First-principles data

Within DFT-r2SCAN, tantalum gold carbide (Ta₆Au₂C₃) in R3̄m is found to have a magnetic moment of 0.00 μB per atom.

Within DFT-r2SCAN, the (130) face of titanium germanide (Ti₃Ge) in Cmcm is found to have a work function of 4.32 eV.

Within DFT-r2SCAN, scandium molybdenum nitride (Sc₂Mo₃N₆) in P6₃/mcm is found to have a formation energy of -1.30 eV per atom.

FrGeCl₃ in Pm3̄m was studied in r²SCAN+rVV10, where its calculated band gap equals 0.94 eV.

Within r²SCAN+rVV10, a neutral Cd vacancy in Hg11Cd9Te4S16 in P-4 (Cd-rich) is found to have a formation energy of 3.11 eV.

Within G₀W₀@r²SCAN (with r²SCAN's spin-orbit coupling added), strontium gallium telluride (SrGa₂Te₄) in P4/nbm is found to have a calculated least direct gap by G0W0 with spin-orbit coupling of 1.09 eV and a calculated excess of the least direct gap over the band gap by G0W0 with spin-orbit coupling of 0.00 eV.

Sn3I4Br2 in Fdd2 was studied in DFT-HSE06, where its calculated band gap equals 2.40 eV.

lead copper oxide (PbCu₂O₄) in I4₁/a was studied in r²SCAN+U+rVV10, where its bulk modulus equals 163 GPa.